Calculated properties

crystal, space group, case, functional, remark, result
BaLa₂ZnS₅, I4/mcm, n-type carriers, HSE06+SOC, -, thermopower at 900 K for a doping level of 1e+18 cm⁻³ -568 μV K⁻¹; thermopower at 900 K for a doping level of 1e+19 cm⁻³ -372 μV K⁻¹; thermopower at 900 K for a doping level of 1e+20 cm⁻³ -189 μV K⁻¹; thermopower at 900 K for a doping level of 1e+21 cm⁻³ -51 μV K⁻¹
CaSb₂F₁₂, P1̄, n-type carriers, HSE06+SOC, -, thermopower at 600 K for a doping level of 1e+18 cm⁻³ -562 μV K⁻¹; thermopower at 600 K for a doping level of 1e+19 cm⁻³ -365 μV K⁻¹; thermopower at 600 K for a doping level of 1e+20 cm⁻³ -179 μV K⁻¹; thermopower at 600 K for a doping level of 1e+21 cm⁻³ -46 μV K⁻¹
hexagonal GaTe, -, -, r2SCAN+rVV10, -, elastic compliance sum S11 + S12 at 0 K 10.4 1/TPa; S13 at 0 K -2.91 1/TPa; S33 at 0 K 35.9 1/TPa
Cu[B(OH)4]Cl, P4/n, -, r2SCAN meta-GGA, -, distance between the nearest hydrogen and oxygen atoms 0.98 Å; distance between the nearest boron and oxygen atoms 1.47 Å; distance between the nearest copper and oxygen atoms 1.95 Å; distance between the nearest hydrogen and chlorine atoms 2.25 Å
Zn₂SeS, R3m, at T = 600 K, r2SCAN meta-GGA, -, median mean free path (MFP) of heat-conducting phonons 100 nm; v_median of heat-carrying phonons 2.6 km s⁻¹; median τph (heat carriers) 35 ps
Mn₂NbSe₆, C2/m, -, r2SCAN+rVV10, without LO-TO splitting, highest phonon wavenumber at q = 0 (without LO–TO splitting) 278 cm⁻¹
HgCd₃Te₄, P4̄3m, n-type carriers, HSE06+SOC, -, largest ratio of power factor to scattering time at 300 K 1.0 ×10¹⁰ W/(m K² s); largest ratio of power factor to scattering time at 600 K 2.8 ×10¹⁰ W/(m K² s); largest ratio of power factor to scattering time at 900 K 6.5 ×10¹⁰ W/(m K² s)
BaLaScO4, I4mm, -, r2SCAN meta-GGA, -, largest electronic linear electro-optic coefficient r^el 0.64 pm/V